DFT results

otherwise hydrogen-terminated GaN(0001) surface with one substitutional silicon atom on the nearest same-sublattice top-layer site not bonded to the reaction site, reaction CH3* + H* → CH4(g) (recombinative desorption) at two neighbouring top atoms (Ga-CH3 and Ga-H), H on three top atoms in four, 1.05 nm² cell by r2SCAN+rVV10 -> transition-state Bader charge of the reacting H atom 0.09 e, transition-state Bader charge of the reacting C atom -0.43 e
clean Ru(0001) surface, HfCl4 adsorbed on a full inhibitor layer of acetic acid (bound by AcOH → C2H3O2* + ½ H2; 7.6 per nm²), less one molecule per cell,, 1.57 nm² cell by optB88-vdW//r2SCAN+rVV10 (remark: not checked against measurements; the inhibitors move aside, over an unknown barrier) -> molecular E_ads, negative for exothermic adsorption -1.09 eV
bare RuAl(110), C atom (in C11H22HfN3; bonded to H and 2 C, and to Ru of the surface; one of 2 alike) of reacted HfCp(NMe2)3 (split into C11H22HfN3 (on Al and Ru) and H (on Ru)), coverage 1.00 per nm² by RPBE ΔSCF on r2SCAN+rVV10 geometries (remark: its lab check passed, but had no case like this; other products may be lower) -> binding energy of the C 1s photoemission line (zero at the Fermi level, calibrated using one measured line) 283.97 eV
a-SiO2 with a surface OH coverage of 4.1 per nm², (cyclopentadienyl)tris(dimethylamido)hafnium adsorbed on a full inhibitor layer of butyl(dimethylamino)dimethylsilane (bound by SiMe2(nBu)(NMe2) + H* → SiC6H15* + C2H7N; 2.1 per nm²), 1.45 nm² cell by r2SCAN+rVV10 (remark: not checked against measurements; one patch of a glass that a learned potential made; the slab has a lower form) -> molecular E_ads, negative for exothermic adsorption -0.76 eV
hydroxylated monoclinic ZrO2(-111) facet bearing 4.5 bridging OH groups per square nanometer, MoO2Cl2 adsorbed on a full inhibitor layer of bis(dimethylamino)dimethylsilane (bound by SiMe2(NMe2)2 + H* → SiC4H12N* + C2H7N; 2.3 per nm²), less one molecule per cell,, 1.33 nm² cell by r2SCAN+rVV10 (remark: not checked against measurements) -> molecular E_ads, negative for exothermic adsorption -2.82 eV
HfO2/SiO2 on Si(110), Si dangling bond (backed by three Si, a centre of the Pb family) near the interface, 0.9 Å into the Si from interface 1, the upper (110) face of Si against SiO2 by HSE06 (remark: one site in one model; this method failed its lab check) -> effective correlation energy U_eff at charge state 0 0.94 eV
pristine C54-TiSi2(001), reaction HfCl4 → HfCl3* + Cl* at a full inhibitor layer of butylphosphonic acid (bound by BuPO3H2 → PC4H10O3* + H*; 3.8 per nm²), less one molecule per cell,, 1.57 nm² cell by rev-vdW-DF2//r2SCAN+rVV10 (remark: not checked against measurements; an unconfirmed saddle; other bonds change too; the slab has a lower form) -> transition-state energy relative to the separated reactants -1.38 eV, activation barrier relative to the adsorbed state 0.30 eV, shift of the transition-state energy by the inhibitor, inhibited less uninhibited surface, each at its best site 1.83 eV
reaction Si(CH3)2(N(C(CH3)(NCH3))(CH3))* → Si(CH3)(N(C(CH3)(NCH3))(CH3))* + CH3* on Cu(111) by RPBE//rev-vdW-DF2 -> E_a from the adsorbed reactant 1.37 eV